DFT results

| Crystal | Space group | System | Method | c-axis lattice thermal conductivity at 300 K from the Boltzmann transport equation with r2SCAN [W m⁻¹ K⁻¹] |
|---|---|---|---|---|
| YMoB4 | Pbam | temperature: 300 | r2SCAN meta-GGA | 48.65 |
| Ca4TeSe3 | R3m | temperature: 300 | r2SCAN meta-GGA | 1.74 |
| MgZnS$_{2}$ | Pna2$_{1}$ | temperature: 300 | r2SCAN+rVV10 | 13.69 |
| GaAlO3 | R-3 | temperature: 300, grain: 20 | r2SCAN meta-GGA | 17.47 |